DFT results

When Fe3NiAs4 (space group Pm) is calculated with DFT-LDA (remark: doubtful), the electronic DOS in a window of about ±0.2 eV centered on the Fermi energy is 0.457 states/eV per atom.